Calculated properties

## film of ZrNi3 on Ga2AsP(110)
r²SCAN results
interface energy: 0.64 J m⁻²

## chalcopyrite AgGaTe2(110)/chalcopyrite-type ZnSnSb2(110) heterointerface
r2SCAN+rVV10 results
remark: not checked against measurements
VBO (AgGaTe2 relative to ZnSnSb2): -0.45 eV
CBO (AgGaTe2 relative to ZnSnSb2): 0.11 eV

## a-B0.7Nb0.3O1.8/4H-SiC
r²SCAN results
remark: a learned potential made the glass
dielectric layer mass density: 2.432 g/cm3
insulator ε∞: 2.631

## cubic RuGe(100)/ferroelectric orthorhombic HfO2(100) heterointerface
r2SCAN+rVV10 with HSE06 band edges results
VBO (RuGe relative to HfO2): 3.58 eV
CBO (RuGe relative to HfO2): -1.91 eV

## C11b TaNi2(112) on top of tetragonal HgCdTe2(001) [zincblende (100)]
r2SCAN+rVV10 results
remark: this method failed a lab check: work of separation
work of separation per unit area: 1.98 J m⁻²

## Y substituting for Ti at the C54-TiSi2(010)/Si(001) interface, 0.67×10¹⁴ per cm²
r²SCAN results
remark: the contact is strongly strained; an idealized interface; this method failed its lab check
dopant segregation energy, C54 TiSi2 bulk to interface: -1.65 eV

## 2D heterostructure MoTeS/MoSi2N4
HSE06 with r2SCAN's spin-orbit shift results
calculated Eg(MoSi2N4): 2.396 eV
calculated Eg(MoTeS): 1.490 eV

## I-42d CuAlSe2(110) on P-4m2 Ga2AsP(112) [zincblende (110)], fit 2
r2SCAN+rVV10 results
work of separation per unit interface area: 1.45 J m⁻²
d_min across the interface: 2.21 angstrom
dipole-induced energy shift at the interface: 0.10 eV

## film of TiSb2 on Si(001)
r²SCAN results
interface energy: 1.08 J m⁻²

## film of LaZn5 on AlGaN2(0001)
r²SCAN results
interface energy: 1.11 J m⁻²

## interface between Au(111) and Nb2O5(100)
r2SCAN+rVV10 results
remark: this method failed a lab check: a work of adhesion's change between two substrates
interface separation energy: 0.59 J m⁻²
work of adhesion Wad (at most 2γ_metal): 0.59 J m⁻²
Young's contact angle: 121 deg

## Pm-3m LaZn(100) on P-62m TaN(10-11)
r2SCAN+rVV10 results
work of separation per unit area: 2.75 J m⁻²
minimum atom–atom distance between film and substrate: 2.56 angstrom
work function of LaZn minus that of TaN: 0.14 eV